Calculated properties

amorphous Sn56In24Si12W8 oxide
functional: r²SCAN+rVV10
remark: a learned potential made the glass
κ<sub>min</sub> (Cahill-Pohl, 300 K): 0.88 W/m·K
glass-limit thermal conductivity from Cahill's formula for T ≫ Θ<sub>D</sub>: 0.97 W/m·K
longitudinal speed of sound: 4.75 km/s
shear wave velocity: 2.46 km/s

amorphous iron-silicon-boron (66 at.% Fe, 20 at.% Si and 14 at.% B)
functional: DFT (r2SCAN)
remark: a learned potential made the glass
harmonic phonon specific heat at 500 K: 0.534 kJ/(kg K)
harmonic phonon specific heat at 600 K: 0.543 kJ/(kg K)